Calculated properties

Within r2SCAN + SOC, Ca$_2$La$_2$MgO$_{12}$Ti$_3$ (No. 14) is found to have a valence spin splitting of 0.00 meV, a valence spin splitting coefficient α of 0.00 eV Å, a conduction spin splitting of 0.00 meV and a conduction spin splitting coefficient α of 0.00 eV Å.

Within r2SCAN + SOC, Br$_2$Lu$_2$O$_5$Sr$_3$ (No. 139) is found to have a valence spin splitting of 0.00 meV, a valence spin splitting coefficient α of 0.00 eV Å, a conduction spin splitting of 0.00 meV and a conduction spin splitting coefficient α of 0.00 eV Å.

MgF$_2$ (magnesium fluoride) (No. 141) was studied in r2SCAN + SOC, where its valence spin splitting equals 0.00 meV, its valence spin splitting coefficient α equals 0.00 eV Å, its conduction spin splitting equals 0.00 meV and its conduction spin splitting coefficient α equals 0.00 eV Å.

Within r2SCAN + SOC, BaAg4Se3 (Cmcm) is found to have a valence spin splitting of 0.00 meV, a valence spin splitting coefficient α of 0.00 eV Å, a conduction spin splitting of 0.00 meV and a conduction spin splitting coefficient α of 0.00 eV Å.

Within r2SCAN + SOC, C$_9$H$_6$FNO$_3$S (No. 2) is found to have a valence spin splitting of 0.00 meV, a valence spin splitting coefficient α of 0.00 eV Å, a conduction spin splitting of 0.00 meV and a conduction spin splitting coefficient α of 0.00 eV Å.

Within r2SCAN + SOC, BaSeO$_3$ (barium selenite) (No. 62) is found to have a valence spin splitting of 0.00 meV, a valence spin splitting coefficient α of 0.00 eV Å, a conduction spin splitting of 0.00 meV and a conduction spin splitting coefficient α of 0.00 eV Å.

Ba$_8$Br$_4$P$_3$Rh (No. 166) was studied in r2SCAN + SOC, where its valence spin splitting equals 0.00 meV, its valence spin splitting coefficient α equals 0.00 eV Å, its conduction spin splitting equals 0.00 meV and its conduction spin splitting coefficient α equals 0.00 eV Å.

Within r2SCAN + SOC, AgGaLa$_2$Se$_5$ (No. 36) is found to have a valence spin splitting of 18 meV, a conduction spin splitting of 0.00 meV and a conduction spin splitting coefficient α of 0.24 eV Å.